DFT results

We ran r2SCAN on HfSn2O6 (P-31m, #162) (at the lattice parameters of HfPt2O6) and found that its computed band gap is 4.16 eV. We ran LDA on Be4SO3 (Cm, #8) (remark: doubtful) and found that its hole mass (harmonic mean over directions) is 0.497 m_e. When Be3MgS2Se2 (R3m, #160) is calculated with SevenNet-l3i5 (machine-learned potential), the formation energy is -0.94 eV/atom. When Al2TeSe4 (I4/m, #87) (uniaxial strain ∥ [110]: -3%) is calculated with DD-RSH-CAM, the computed smallest direct gap is 2.723 eV. We ran RPA@r²SCAN on RuPd3Al4 (Im-3m, #229) and found that its energy of mixing from PdAl and RuAl in the Pm-3m structure is -23.41 meV/atom. When ScPbIO6 (P312, #149) is calculated with HSE06, the lattice constant a is 5.361 Å, the lattice constant c is 5.322 Å, the density is 5.955 g/cm³ and the mean distance to the nearest neighbour is 1.980 Å. When zinc-blende BeS (biaxial ε_∥ = +1%, (110) plane) is calculated with PBEsol, the energy relative to the unstrained cell is 1.864 meV/atom and the mean in-plane stress, positive in tension is 2.138 GPa. We ran SevenNet-l3i5 (machine-learned potential) on Mg2TiO4 (P-3m1, #164) and found that its formation energy is -2.81 eV/atom. Experimentally, Mg2TiO4 (Fd-3m) has a formation enthalpy of -2165 kJ/mol (298 K). When Cu2SiO3 (Cmc21, #36) is calculated with HSE06+D3(BJ), the lowest optical phonon at the zone centre (negative if imaginary) is 26.34 cm⁻¹. When BaSr2CaSe2S2 (P2/m, #10) is calculated with r²SCAN+D3(BJ)-ATM, the hole mass (harmonic mean over directions) is 0.501 m_e, the highest zone-centre vibration of the computed cell is 230.8 cm⁻¹ and the energy of mixing from BaSr2CaSe4 and BaSr2CaS4 in the P2/m structure is 23.85 meV/atom. We ran LDA on In2SnTe (I-42d, #122) and found that its volume is 34.7 Å³/atom. We ran HSE06+D3 on C3IN (P21/m, #11) (at 6 gigapascals) and found that its lowest optical phonon at the zone centre (negative if imaginary) is 60.00 cm⁻¹. We ran r2SCAN on MgCu4S3Te2 (R3m) and found that its lowest optical phonon at the zone centre (negative if imaginary) is 20.49 cm⁻¹. When SrCaHf2N4 (P4mm, #99) (biaxial ε_∥ = +0.8%, (001) plane) is calculated with PBEsol (remark: without LO-TO splitting), the highest zone-center phonon is 748 cm-1. We ran rVV10 on Li2TeI4Br2 (C2, #5) and found that its volume is 32.9 Å³/atom. We ran PBEsol on Fe3Si (Fm-3m, #225) (uniaxial strain ∥ [110]: -1.2%) (remark: without LO-TO splitting) and found that its highest zone-center phonon is 361 cm-1.